DFT results

We ran DFT-r2SCAN on CaFe2Si2 [I4/mmm] and found that its ρ is 4.37 g/cm3, its decomposition energy (negative if stable) is 27 meV atom⁻¹, its cohesive energy per atom is 4.50 eV per atom and its density of states at the Fermi energy is 0.37 per eV per atom.
When GdMg3 [Fm-3m] is calculated with DFT-PBE, the maximum local magnetic moment is 7.13 μ_B, the saturation magnetization is 0.00 T, the magnitude of the spin polarisation P at the Fermi energy is 0.0 % and the ferromagnetic stabilization energy relative to the lowest competing magnetic order is -30 meV per magnetic atom.
We ran r2SCAN+U on FeOsO4 [P2/c] and found that its calculated smallest valence-to-conduction band separation at the same k-point is 1.02 eV.
When Rb3ScBr6 [Fm-3m] is calculated with r2SCAN+rVV10, the net spin moment is 0.00 μB/atom.